Computed values

PET-OMAD-S (machine-learned potential) run on ordered Zr0.75Ti0.25Se (space group Fdd2), under biaxial strain of -0.8% in the (100) plane finished: mean atomic volume = 19 Å³ per atom
HSE run on Ag2ZnSiS4 (space group Pc) finished: calculated lowest direct bandgap = 3.082 eV, direction-averaged hole mass mh (harmonic mean) = 0.863 m_e [experiment: band gap 3.28 eV (monoclinic, direct)]